Relaxed structures from a DFT study of SiH4 adsorbed on Mo(321) precovered with 7.2 Cl per nm²

They can include metastable forms and reference structures, such as a clean host or a free molecule. Learned potentials proposed many of the starting structures, and made any amorphous part.

A slab (Cl8H4Mo66Si), relaxed in rev-vdW-DF2 with the first 30 atoms held:
79
Lattice="9.9571 0 0 -1.9914 11.1768 0 0 0 25" pbc="T T F"
Mo 0 0 6
Mo 7.966 1.863 6
Mo 5.974 3.726 6
Mo 3.983 5.588 6
Mo 1.991 7.451 6
Mo 0 9.314 6
Mo 2.987 0.532 6.841
Mo 0.996 2.395 6.841
Mo 8.961 4.258 6.841
Mo 6.97 6.121 6.841
Mo 4.978 7.983 6.841
Mo 2.987 9.846 6.841
Mo 5.974 1.065 7.683
Mo 3.983 2.927 7.683
Mo 1.991 4.79 7.683
Mo 0 6.653 7.683
Mo 7.966 8.516 7.683
Mo 5.974 10.379 7.683
Mo 8.961 1.597 8.525
Mo 6.97 3.46 8.525
Mo 4.978 5.322 8.525
Mo 2.987 7.185 8.525
Mo 0.996 9.048 8.525
Mo -0.996 10.911 8.525
Mo 3.983 0.266 9.366
Mo 1.991 2.129 9.366
Mo 0 3.992 9.366
Mo 7.966 5.854 9.366
Mo 5.974 7.717 9.366
Mo 3.983 9.58 9.366
Mo 6.989 0.803 10.191
Mo 4.994 2.682 10.225
Mo 3.005 4.528 10.202
Mo 1.012 6.389 10.227
Mo -0.975 8.253 10.204
Mo 6.98 10.117 10.23
Mo 0.026 1.311 11.071
Mo 8.006 3.165 11.092
Mo 6.002 5.053 11.062
Mo 4.027 6.89 11.062
Mo 2.032 8.768 11.068
Mo 0.033 10.63 11.055
Mo 2.999 1.887 11.832
Mo -0.968 5.585 11.836
Mo 1.008 3.695 11.912
Mo 6.989 7.435 11.894
Mo 4.989 9.334 11.864
Mo 3.005 11.173 11.876
Mo 5.981 2.323 12.684
Mo 2.027 6.063 12.727
Mo 7.994 9.762 12.711
Mo 7.924 0.441 12.8
Mo 3.997 4.197 12.819
Mo 0.012 7.921 12.78
Mo 8.947 2.951 13.542
Mo 5.004 6.826 13.501
Mo 2.992 8.484 13.469
Mo 1.016 10.502 13.459
Mo 1.026 1.014 13.55
Mo 6.999 4.794 13.566
Mo 3.948 1.539 14.301
Mo 2.004 3.44 14.316
Mo -0.038 5.285 14.283
Mo 7.994 7.201 14.306
Mo 3.94 10.931 14.342
Mo 5.926 8.99 14.404
Cl 8.97 0.968 15.071
Cl 5.052 5.002 15.103
Cl 1.102 8.77 15.145
H -0.564 6.56 15.468
Cl 8.199 4.01 15.701
H 2.69 4.226 15.927
Cl 2.053 1.594 16.01
Cl 5.533 1.457 16.139
Si 1.642 5.398 16.16
Cl 7.498 8.47 16.272
Cl 4.505 9.579 16.328
H 2.613 6.512 16.392
H 1.107 4.991 17.504

A slab (Cl8H4Mo66Si), relaxed in rev-vdW-DF2 with the first 30 atoms held:
79
Lattice="9.9571 0 0 -1.9914 11.1768 0 0 0 25" pbc="T T F"
Mo 0 0 6
Mo 7.966 1.863 6
Mo 5.974 3.726 6
Mo 3.983 5.588 6
Mo 1.991 7.451 6
Mo 0 9.314 6
Mo 2.987 0.532 6.841
Mo 0.996 2.395 6.841
Mo 8.961 4.258 6.841
Mo 6.97 6.121 6.841
Mo 4.978 7.983 6.841
Mo 2.987 9.846 6.841
Mo 5.974 1.065 7.683
Mo 3.983 2.927 7.683
Mo 1.991 4.79 7.683
Mo 0 6.653 7.683
Mo 7.966 8.516 7.683
Mo 5.974 10.379 7.683
Mo 8.961 1.597 8.525
Mo 6.97 3.46 8.525
Mo 4.978 5.322 8.525
Mo 2.987 7.185 8.525
Mo 0.996 9.048 8.525
Mo -0.996 10.911 8.525
Mo 3.983 0.266 9.366
Mo 1.991 2.129 9.366
Mo 0 3.992 9.366
Mo 7.966 5.854 9.366
Mo 5.974 7.717 9.366
Mo 3.983 9.58 9.366
Mo 6.979 0.811 10.213
Mo 4.998 2.668 10.227
Mo 3.012 4.529 10.216
Mo 1.024 6.393 10.219
Mo -0.973 8.254 10.199
Mo 6.982 10.12 10.21
Mo 0.036 10.625 11.015
Mo 0.046 1.32 11.059
Mo 8.004 3.166 11.068
Mo 6.01 5.035 11.085
Mo 4.018 6.877 11.084
Mo 2.022 8.758 11.066
Mo 3.028 1.848 11.896
Mo 1.015 3.739 11.877
Mo -0.965 5.605 11.853
Mo 6.957 7.456 11.905
Mo 4.979 9.319 11.861
Mo 3.014 11.172 11.878
Mo 7.998 9.797 12.685
Mo 8.059 0.46 12.761
Mo 6.037 2.26 12.817
Mo 4.001 4.168 12.795
Mo 2.022 6.087 12.803
Mo -0.023 7.937 12.753
Mo 7 4.781 13.448
Mo 0.996 1.04 13.459
Mo 8.989 3.06 13.492
Mo 3.005 8.494 13.479
Mo 0.969 10.392 13.515
Mo 5.018 6.733 13.561
Mo 3.804 1.59 14.339
Mo 1.998 3.421 14.314
Mo -0.155 5.314 14.3
Mo 8.03 7.232 14.333
Mo 5.891 9.095 14.294
Mo 3.94 10.822 14.306
Cl 9.11 1.198 15.109
Cl 5.117 4.8 15.063
H 0.271 10.069 15.162
Cl 6.021 1.875 15.426
Cl 1.95 5.648 15.494
Cl 4.391 7.743 15.789
Si 1.863 10.053 15.893
Cl 7.589 8.979 16.068
H 3.514 10.34 16.052
Cl 2.776 2.465 16.424
Cl 8.664 5.908 16.375
H 1.806 8.677 16.481
H 1.49 10.978 17.008

A slab (Cl8H4Mo66Si), relaxed in rev-vdW-DF2 with the first 30 atoms held:
79
Lattice="9.9571 0 0 -1.9914 11.1768 0 0 0 25" pbc="T T F"
Mo 0 0 6
Mo 7.966 1.863 6
Mo 5.974 3.726 6
Mo 3.983 5.588 6
Mo 1.991 7.451 6
Mo 0 9.314 6
Mo 2.987 0.532 6.841
Mo 0.996 2.395 6.841
Mo 8.961 4.258 6.841
Mo 6.97 6.121 6.841
Mo 4.978 7.983 6.841
Mo 2.987 9.846 6.841
Mo 5.974 1.065 7.683
Mo 3.983 2.927 7.683
Mo 1.991 4.79 7.683
Mo 0 6.653 7.683
Mo 7.966 8.516 7.683
Mo 5.974 10.379 7.683
Mo 8.961 1.597 8.525
Mo 6.97 3.46 8.525
Mo 4.978 5.322 8.525
Mo 2.987 7.185 8.525
Mo 0.996 9.048 8.525
Mo -0.996 10.911 8.525
Mo 3.983 0.266 9.366
Mo 1.991 2.129 9.366
Mo 0 3.992 9.366
Mo 7.966 5.854 9.366
Mo 5.974 7.717 9.366
Mo 3.983 9.58 9.366
Mo 6.979 0.812 10.215
Mo 4.988 2.684 10.22
Mo 3.021 4.539 10.221
Mo 1.028 6.387 10.201
Mo -0.985 8.226 10.211
Mo 6.981 10.112 10.191
Mo 2.026 8.744 11.043
Mo 0.024 10.62 10.989
Mo 0.02 1.315 11.052
Mo 7.992 3.201 11.074
Mo 6.01 5.049 11.131
Mo 4.029 6.912 11.079
Mo 4.976 0.018 11.846
Mo 1.04 3.723 11.846
Mo 2.999 1.857 11.891
Mo -0.969 5.561 11.921
Mo 6.994 7.466 11.916
Mo 4.977 9.292 11.893
Mo 7.979 0.452 12.679
Mo 0.016 7.954 12.732
Mo 7.96 9.81 12.718
Mo 6.047 2.324 12.771
Mo 4.035 4.189 12.835
Mo 2.045 6.061 12.772
Mo 0.989 1.009 13.427
Mo 0.957 10.336 13.445
Mo 3.041 8.6 13.538
Mo 8.965 2.909 13.574
Mo 7.021 4.89 13.579
Mo 5.031 6.72 13.582
Mo 3.889 1.579 14.296
Mo 1.76 3.42 14.26
Mo 0.07 5.275 14.28
Mo 3.803 10.882 14.31
Mo 8.098 7.26 14.364
Mo 6.136 9.236 14.399
Cl 7.003 2.916 15.064
Cl 2.928 6.77 15.124
H 3.245 9.426 15.317
H 0.556 9.928 15.254
Cl 3.866 3.759 15.471
Cl 0.273 1.916 15.657
Cl 6.179 5.967 15.707
Si 1.836 10.752 15.859
H 3.143 1.056 15.978
Cl 7.83 8.929 16.137
Cl 5.47 10.914 16.104
Cl -0.461 6.207 16.371
H 1.725 10.289 17.274

A slab (Cl8H4Mo66Si), relaxed in rev-vdW-DF2 with the first 30 atoms held:
79
Lattice="9.9571 0 0 -1.9914 11.1768 0 0 0 25" pbc="T T F"
Mo 0 0 6
Mo 7.966 1.863 6
Mo 5.974 3.726 6
Mo 3.983 5.588 6
Mo 1.991 7.451 6
Mo 0 9.314 6
Mo 2.987 0.532 6.841
Mo 0.996 2.395 6.841
Mo 8.961 4.258 6.841
Mo 6.97 6.121 6.841
Mo 4.978 7.983 6.841
Mo 2.987 9.846 6.841
Mo 5.974 1.065 7.683
Mo 3.983 2.927 7.683
Mo 1.991 4.79 7.683
Mo 0 6.653 7.683
Mo 7.966 8.516 7.683
Mo 5.974 10.379 7.683
Mo 8.961 1.597 8.525
Mo 6.97 3.46 8.525
Mo 4.978 5.322 8.525
Mo 2.987 7.185 8.525
Mo 0.996 9.048 8.525
Mo -0.996 10.911 8.525
Mo 3.983 0.266 9.366
Mo 1.991 2.129 9.366
Mo 0 3.992 9.366
Mo 7.966 5.854 9.366
Mo 5.974 7.717 9.366
Mo 3.983 9.58 9.366
Mo 6.98 0.803 10.235
Mo 4.994 2.655 10.194
Mo 2.997 4.539 10.222
Mo 1.016 6.387 10.197
Mo -0.977 8.259 10.228
Mo 6.995 10.112 10.207
Mo 0.034 1.315 11.062
Mo 7.992 3.166 11.056
Mo 6.005 5.031 11.061
Mo 4.016 6.903 11.06
Mo 2.04 8.758 11.065
Mo 0.044 10.631 11.077
Mo 1.001 3.742 11.842
Mo 7.001 7.453 11.843
Mo 5 0.016 11.874
Mo 3.013 1.856 11.881
Mo -0.982 5.554 11.889
Mo 5.01 9.286 11.917
Mo 7.995 0.454 12.711
Mo 4.004 4.182 12.69
Mo 0.045 7.917 12.707
Mo 5.948 2.325 12.812
Mo 1.994 6.056 12.813
Mo 7.965 9.78 12.813
Mo 6.952 4.829 13.446
Mo 1.027 1.188 13.467
Mo 3.006 8.678 13.502
Mo 1.01 10.353 13.479
Mo 8.955 2.856 13.565
Mo 5.024 6.603 13.555
Mo 1.97 3.394 14.291
Mo -0.035 5.29 14.329
Mo 7.965 7.125 14.282
Mo 5.977 9.02 14.311
Mo 3.97 1.603 14.355
Mo 3.967 10.853 14.394
Cl 3.024 6.799 15.041
Cl 6.891 3.043 15.116
Cl -0.885 10.627 15.14
H 8.477 8.241 15.64
H 0.772 5.969 15.859
Cl 6.058 6.997 15.934
Cl 0.025 3.385 15.956
Cl 3.511 3.287 16.165
Si -0.274 7.186 16.167
Cl 5.659 10.491 16.205
Cl 4.576 0.257 16.34
H 0.77 8.237 16.371
H -0.809 6.785 17.507

A slab (Cl8H4Mo66Si), relaxed in rev-vdW-DF2 with the first 30 atoms held:
79
Lattice="9.9571 0 0 -1.9914 11.1768 0 0 0 25" pbc="T T F"
Mo 0 0 6
Mo 7.966 1.863 6
Mo 5.974 3.726 6
Mo 3.983 5.588 6
Mo 1.991 7.451 6
Mo 0 9.314 6
Mo 2.987 0.532 6.841
Mo 0.996 2.395 6.841
Mo 8.961 4.258 6.841
Mo 6.97 6.121 6.841
Mo 4.978 7.983 6.841
Mo 2.987 9.846 6.841
Mo 5.974 1.065 7.683
Mo 3.983 2.927 7.683
Mo 1.991 4.79 7.683
Mo 0 6.653 7.683
Mo 7.966 8.516 7.683
Mo 5.974 10.379 7.683
Mo 8.961 1.597 8.525
Mo 6.97 3.46 8.525
Mo 4.978 5.322 8.525
Mo 2.987 7.185 8.525
Mo 0.996 9.048 8.525
Mo -0.996 10.911 8.525
Mo 3.983 0.266 9.366
Mo 1.991 2.129 9.366
Mo 0 3.992 9.366
Mo 7.966 5.854 9.366
Mo 5.974 7.717 9.366
Mo 3.983 9.58 9.366
Mo 6.998 0.789 10.202
Mo 4.999 2.667 10.21
Mo 3 4.536 10.192
Mo 1.006 6.394 10.21
Mo -0.979 8.268 10.224
Mo 6.988 10.12 10.242
Mo 6 5.045 11.025
Mo 4.013 6.896 11.015
Mo 0.025 1.303 11.091
Mo 8.006 3.161 11.079
Mo 2.038 8.778 11.069
Mo 0.029 10.637 11.079
Mo 3 1.887 11.82
Mo 5.004 0.014 11.881
Mo 0.991 3.708 11.907
Mo -0.986 5.605 11.858
Mo 6.98 7.441 11.874
Mo 5.014 9.304 11.924
Mo 5.983 2.375 12.691
Mo 3.992 4.208 12.741
Mo 2.027 6.064 12.723
Mo 7.928 0.45 12.836
Mo 0.078 7.921 12.754
Mo 8.021 9.731 12.84
Mo 3.007 8.485 13.445
Mo 6.986 4.761 13.487
Mo 4.991 6.647 13.473
Mo 1.057 10.517 13.473
Mo 1.051 1.064 13.565
Mo 8.965 2.996 13.55
Mo 3.965 1.593 14.296
Mo 2.049 3.5 14.285
Mo -0.054 5.33 14.307
Mo 7.938 7.159 14.278
Mo 5.806 8.942 14.38
Mo 3.97 10.963 14.384
Cl 8.964 1.081 15.062
Cl 1.208 8.762 15.146
H -0.66 6.587 15.504
Cl 8.029 9.345 15.477
Cl 8.071 4.024 15.682
H 2.946 4.375 15.738
Cl 5.846 6.799 15.849
Cl 2.064 1.672 16.002
Cl 5.499 1.512 16.148
Si 1.739 5.365 16.147
H 2.58 6.573 16.402
Cl 4.755 9.829 16.413
H 1.325 4.835 17.492

A slab (Cl8H4Mo66Si), relaxed in rev-vdW-DF2 with the first 30 atoms held:
79
Lattice="9.9571 0 0 -1.9914 11.1768 0 0 0 25" pbc="T T F"
Mo 0 0 6
Mo 7.966 1.863 6
Mo 5.974 3.726 6
Mo 3.983 5.588 6
Mo 1.991 7.451 6
Mo 0 9.314 6
Mo 2.987 0.532 6.841
Mo 0.996 2.395 6.841
Mo 8.961 4.258 6.841
Mo 6.97 6.121 6.841
Mo 4.978 7.983 6.841
Mo 2.987 9.846 6.841
Mo 5.974 1.065 7.683
Mo 3.983 2.927 7.683
Mo 1.991 4.79 7.683
Mo 0 6.653 7.683
Mo 7.966 8.516 7.683
Mo 5.974 10.379 7.683
Mo 8.961 1.597 8.525
Mo 6.97 3.46 8.525
Mo 4.978 5.322 8.525
Mo 2.987 7.185 8.525
Mo 0.996 9.048 8.525
Mo -0.996 10.911 8.525
Mo 3.983 0.266 9.366
Mo 1.991 2.129 9.366
Mo 0 3.992 9.366
Mo 7.966 5.854 9.366
Mo 5.974 7.717 9.366
Mo 3.983 9.58 9.366
Mo 6.988 0.816 10.217
Mo 4.998 2.677 10.216
Mo 3.013 4.529 10.202
Mo 1.009 6.396 10.224
Mo -0.975 8.254 10.198
Mo 6.983 10.129 10.221
Mo 0.045 1.318 11.068
Mo 8.001 3.163 11.071
Mo 6.008 5.038 11.082
Mo 4.027 6.9 11.059
Mo 2.033 8.767 11.069
Mo 0.041 10.609 11.059
Mo -0.985 5.601 11.847
Mo 3.036 1.868 11.856
Mo 0.999 3.73 11.885
Mo 6.973 7.458 11.897
Mo 5 9.337 11.852
Mo 2.988 11.173 11.885
Mo 2 6.046 12.698
Mo 7.976 9.763 12.701
Mo 7.998 0.439 12.788
Mo 6.014 2.314 12.797
Mo 3.975 4.203 12.798
Mo -0.021 7.885 12.805
Mo 1.003 1.023 13.475
Mo 8.985 3.084 13.491
Mo 6.992 4.788 13.466
Mo 4.965 6.825 13.508
Mo 2.997 8.47 13.474
Mo 0.973 10.469 13.548
Mo 3.789 1.528 14.322
Mo 1.994 3.437 14.305
Mo 7.963 7.168 14.319
Mo 4.001 10.865 14.29
Mo -0.059 5.27 14.392
Mo 5.887 9.045 14.398
Cl 9.096 1.232 15.116
Cl 5.015 5.007 15.113
Cl 1.075 8.524 15.076
Cl 5.959 1.953 15.388
H 2.88 2.423 15.621
Cl 7.703 8.891 16.045
Cl 1.522 4.765 16.244
Cl 8.44 5.777 16.32
Cl 4.671 9.84 16.409
Si 3.129 0.366 16.627
H 1.655 0.27 16.882
H 1.73 10.236 17.054
H 3.67 1.359 17.618

A slab (Cl8H4Mo66Si), relaxed in rev-vdW-DF2 with the first 30 atoms held:
79
Lattice="9.9571 0 0 -1.9914 11.1768 0 0 0 25" pbc="T T F"
Mo 0 0 6
Mo 7.966 1.863 6
Mo 5.974 3.726 6
Mo 3.983 5.588 6
Mo 1.991 7.451 6
Mo 0 9.314 6
Mo 2.987 0.532 6.841
Mo 0.996 2.395 6.841
Mo 8.961 4.258 6.841
Mo 6.97 6.121 6.841
Mo 4.978 7.983 6.841
Mo 2.987 9.846 6.841
Mo 5.974 1.065 7.683
Mo 3.983 2.927 7.683
Mo 1.991 4.79 7.683
Mo 0 6.653 7.683
Mo 7.966 8.516 7.683
Mo 5.974 10.379 7.683
Mo 8.961 1.597 8.525
Mo 6.97 3.46 8.525
Mo 4.978 5.322 8.525
Mo 2.987 7.185 8.525
Mo 0.996 9.048 8.525
Mo -0.996 10.911 8.525
Mo 3.983 0.266 9.366
Mo 1.991 2.129 9.366
Mo 0 3.992 9.366
Mo 7.966 5.854 9.366
Mo 5.974 7.717 9.366
Mo 3.983 9.58 9.366
Mo 6.988 0.816 10.209
Mo 4.999 2.681 10.215
Mo 3.008 4.533 10.23
Mo 1.021 6.387 10.202
Mo -0.985 8.256 10.22
Mo 6.984 10.128 10.208
Mo 0.04 1.298 11.069
Mo 8.004 3.175 11.076
Mo 6.012 5.036 11.072
Mo 4.021 6.891 11.079
Mo 2.028 8.748 11.051
Mo 0.041 10.621 11.06
Mo 5.008 0.03 11.853
Mo 2.997 1.859 11.893
Mo 1.031 3.736 11.87
Mo -0.988 5.592 11.902
Mo 6.982 7.469 11.851
Mo 4.98 9.318 11.873
Mo 0.009 7.894 12.698
Mo 8.007 0.432 12.792
Mo 6.052 2.329 12.765
Mo 4.043 4.157 12.801
Mo 1.971 6.051 12.825
Mo 7.99 9.743 12.785
Mo 1 1.184 13.488
Mo 8.985 2.92 13.462
Mo 6.985 4.962 13.502
Mo 4.995 6.643 13.473
Mo 2.962 8.632 13.493
Mo 0.969 10.294 13.467
Mo 3.924 1.537 14.326
Mo 1.847 3.415 14.309
Mo 5.993 9.008 14.279
Mo 3.797 10.882 14.317
Mo 0.007 5.301 14.368
Mo 7.882 7.168 14.4
Cl 7.102 3.115 15.096
Cl 3.059 6.84 15.13
Cl -0.934 10.466 15.074
Cl 7.939 0.067 15.434
Cl 4.033 3.797 15.416
H 3.425 9.994 15.887
H 3.141 1.179 15.978
Cl -0.331 6.991 16.115
Si 4.321 0.05 16.409
Cl 0.734 3.963 16.395
Cl 6.56 7.923 16.395
H 1.372 10.223 16.959
H 4.995 0.708 17.576

A slab (Cl8H4Mo66Si), relaxed in rev-vdW-DF2 with the first 30 atoms held:
79
Lattice="9.9571 0 0 -1.9914 11.1768 0 0 0 27.5" pbc="T T F"
Mo 0 0 6
Mo 7.966 1.863 6
Mo 5.974 3.726 6
Mo 3.983 5.588 6
Mo 1.991 7.451 6
Mo 0 9.314 6
Mo 2.987 0.532 6.841
Mo 0.996 2.395 6.841
Mo 8.961 4.258 6.841
Mo 6.97 6.121 6.841
Mo 4.978 7.983 6.841
Mo 2.987 9.846 6.841
Mo 5.974 1.065 7.683
Mo 3.983 2.927 7.683
Mo 1.991 4.79 7.683
Mo 0 6.653 7.683
Mo 7.966 8.516 7.683
Mo 5.974 10.379 7.683
Mo 8.961 1.597 8.525
Mo 6.97 3.46 8.525
Mo 4.978 5.322 8.525
Mo 2.987 7.185 8.525
Mo 0.996 9.048 8.525
Mo -0.996 10.911 8.525
Mo 3.983 0.266 9.366
Mo 1.991 2.129 9.366
Mo 0 3.992 9.366
Mo 7.966 5.854 9.366
Mo 5.974 7.717 9.366
Mo 3.983 9.58 9.366
Mo 6.996 0.801 10.212
Mo 4.997 2.67 10.214
Mo 3.009 4.534 10.202
Mo 1.006 6.397 10.225
Mo -0.976 8.263 10.218
Mo 6.987 10.133 10.229
Mo 0.034 1.306 11.088
Mo 8.01 3.165 11.064
Mo 6.018 5.041 11.066
Mo 4.031 6.893 11.059
Mo 2.033 8.76 11.075
Mo 0.033 10.613 11.079
Mo 3.006 1.87 11.795
Mo 1.009 3.717 11.906
Mo -0.976 5.607 11.864
Mo 6.985 7.456 11.88
Mo 5.01 9.338 11.881
Mo 2.996 11.174 11.901
Mo 5.966 2.321 12.714
Mo 1.999 6.033 12.716
Mo 7.934 0.48 12.834
Mo 3.989 4.19 12.779
Mo 0.033 7.876 12.808
Mo 8.009 9.752 12.792
Mo 1.017 1.064 13.501
Mo 8.934 3.097 13.508
Mo 6.984 4.747 13.473
Mo 4.979 6.78 13.506
Mo 2.992 8.482 13.466
Mo 1.012 10.535 13.493
Mo 3.959 1.601 14.311
Mo 2.048 3.339 14.25
Mo 8.001 7.141 14.299
Mo 5.825 8.995 14.308
Mo -0.052 5.289 14.43
Mo 3.96 10.885 14.397
Cl 9.02 1.288 15.145
Cl 5.074 4.944 15.134
Cl 1.141 8.674 15.116
Cl 7.965 9.361 15.46
Cl 5.183 1.243 16.31
Cl 1.491 4.486 16.26
Cl 8.704 6.159 16.419
Cl 4.752 9.609 16.399
H 1.208 9.43 18.252
H 3.144 8.582 19.46
Si 2.039 9.583 19.484
H 2.61 10.959 19.524
H 1.181 9.357 20.681

A slab (Cl8Mo66), relaxed in rev-vdW-DF2 with the first 30 atoms held:
74
Lattice="9.9571 0 0 -1.9914 11.1768 0 0 0 25" pbc="T T F"
Mo 0 0 6
Mo 7.966 1.863 6
Mo 5.974 3.726 6
Mo 3.983 5.588 6
Mo 1.991 7.451 6
Mo 0 9.314 6
Mo 2.987 0.532 6.841
Mo 0.996 2.395 6.841
Mo 8.961 4.258 6.841
Mo 6.97 6.121 6.841
Mo 4.978 7.983 6.841
Mo 2.987 9.846 6.841
Mo 5.974 1.065 7.683
Mo 3.983 2.927 7.683
Mo 1.991 4.79 7.683
Mo 0 6.653 7.683
Mo 7.966 8.516 7.683
Mo 5.974 10.379 7.683
Mo 8.961 1.597 8.525
Mo 6.97 3.46 8.525
Mo 4.978 5.322 8.525
Mo 2.987 7.185 8.525
Mo 0.996 9.048 8.525
Mo -0.996 10.911 8.525
Mo 3.983 0.266 9.366
Mo 1.991 2.129 9.366
Mo 0 3.992 9.366
Mo 7.966 5.854 9.366
Mo 5.974 7.717 9.366
Mo 3.983 9.58 9.366
Mo 6.987 0.811 10.213
Mo 5.002 2.671 10.204
Mo 2.997 4.533 10.232
Mo 1.02 6.387 10.207
Mo -0.981 8.264 10.233
Mo 6.992 10.114 10.21
Mo 0.047 1.304 11.062
Mo 8.005 3.183 11.072
Mo 6.022 5.034 11.063
Mo 4.02 6.896 11.079
Mo 2.029 8.75 11.066
Mo 0.032 10.628 11.074
Mo 4.996 0.005 11.796
Mo 3.004 1.851 11.905
Mo 1.012 3.743 11.87
Mo -0.981 5.59 11.896
Mo 6.985 7.474 11.872
Mo 4.988 9.307 11.899
Mo 7.957 0.458 12.704
Mo 3.989 4.176 12.717
Mo 0.015 7.902 12.707
Mo 5.981 2.33 12.781
Mo 1.979 6.032 12.831
Mo 7.937 9.781 12.827
Mo 0.977 1.217 13.505
Mo 8.975 2.891 13.468
Mo 6.971 4.939 13.511
Mo 4.984 6.625 13.471
Mo 2.978 8.668 13.494
Mo 1.004 10.347 13.489
Mo 4.039 1.471 14.249
Mo 0.018 5.3 14.345
Mo 3.946 10.915 14.309
Mo 1.943 3.398 14.405
Mo 7.877 7.147 14.359
Mo 5.953 9.027 14.37
Cl 7.06 3.09 15.124
Cl 3.075 6.82 15.118
Cl -0.921 10.554 15.136
Cl -0.249 7.105 16
Cl 3.531 2.672 16.237
Cl 5.238 10.611 16.27
Cl 0.642 4.049 16.378
Cl 6.565 7.681 16.359
